monoclinic TeS2 (C2)
functional: HSE06+D3
remark: without LO-TO splitting
top optical phonon: 462 cm-1

rhombohedral MgHgS2 (R-3m)
functional: PBEsol+D3(BJ)
remark: without LO-TO splitting
top optical phonon: 394 cm-1

cubic Ba6SnS8 (Fm-3m)
functional: DFT-PBEsol
remark: without LO-TO splitting
top optical phonon: 239 cm-1

orthorhombic RhAl3 (Pmmn)
functional: PET-OMat-S (machine-learned potential)
remark: without LO-TO splitting
top optical phonon: 426 cm-1

Cd2HgZn2Se5 (R3m)
functional: DFT (r2SCAN)
remark: without LO-TO splitting
top optical phonon: 229 cm-1

ZrAuCuSn (Pmmm)
functional: PET-OMat-S (machine-learned potential)
remark: without LO-TO splitting
top optical phonon: 210 cm-1

rhombohedral CdHgSeTe (R3m), +3% equibiaxial strain in (0001)
functional: Stillinger-Weber (force field)
remark: without LO-TO splitting
top optical phonon: 230 cm-1

tetragonal RuNiZn2 (P4/mmm), in the FeNiZn2 lattice
functional: DFT (r2SCAN)
remark: without LO-TO splitting
top optical phonon: 275 cm-1

orthorhombic Pd4SiGe3 (Pmm2)
functional: SevenNet-l3i5 (machine-learned potential)
remark: without LO-TO splitting
top optical phonon: 314 cm-1

tetragonal AgCu2AsSe4 (I-42m), in the AgCu2AsS4 lattice
functional: MACE-MPA-0 (machine-learned potential)
remark: without LO-TO splitting
top optical phonon: 297 cm-1

trigonal Ga3Al2BAs6 (P3m1), -0.8% equibiaxial strain in (0001)
functional: DFT (r2SCAN)
remark: without LO-TO splitting
top optical phonon: 641 cm-1

Be2Zn3Se5 (R3m)
functional: DFT-PBEsol
remark: without LO-TO splitting
top optical phonon: 539 cm-1